First-principles data

[hybrid DFT (HSE06)] 4H-SiC in P63mc, P on Si's site next to interstitial H, 4H polytype, charge +1, spin 1/2, on the hexagonal site of Si, about C3v symmetry, nucleus: C with 4 Si at 1.86 to 1.89 Å, 4.36 Å from the atom with the most spin, mean of 3 alike (remark: this charge is never the stable one): ¹³C hyperfine tensor eigenvalue with the smallest absolute value = 14.1 MHz, ¹³C hyperfine tensor eigenvalue with the second-largest absolute value = 14.2 MHz, largest-magnitude principal value of the ¹³C hyperfine tensor = 20.6 MHz, core-polarization contribution to the ¹³C isotropic hyperfine coupling constant = -2.01 MHz
[hybrid DFT (HSE06)] diamond (carbon), B(C)–v(C) complex, charge 0, spin 1/2, about Cs symmetry, nucleus: C with 3 C at 1.49 to 1.51 Å, with the most spin, mean of 2 alike (remark: may be spin-contaminated): ¹³C hyperfine tensor eigenvalue with the smallest absolute value = 132 MHz, ¹³C hyperfine tensor eigenvalue with the second-largest absolute value = 132 MHz, largest-magnitude principal value of the ¹³C hyperfine tensor = 294 MHz, core-polarization contribution to the ¹³C isotropic hyperfine coupling constant = -61.7 MHz